Calculated properties

Ba6Bi2SbAs [P2_1/c] / r2SCAN+rVV10 shifted to the HSE06 gap / n_b(589 nm): 3.86 / principal refractive index at 589 nm (8° from a): 3.81 / index of refraction at 589 nm almost perpendicular to the ab-plane: 4.04
P4O3S6 [P21/m] / r2SCAN+rVV10 shifted to the HSE06 gap / index of refraction at 589 nm almost perpendicular to the ab-plane: 2.12 / n_b(589 nm): 2.13 / principal refractive index at 589 nm (4° from a): 2.22
LiTl3Co2Cl8 [P-3m1] / r2SCAN+U+rVV10 shifted to the HSE06 gap / refractive index perpendicular to the c axis at 589 nm: 1.91 / refractive index along the c axis at 589 nm: 2.00
TaVO4 [Cmmm] / r2SCAN+U shifted to the HSE06 gap / a-axis refractive index at 589 nm: 2.44 / n_b(589 nm): 2.13 / refractive index along the c axis at 589 nm: 2.44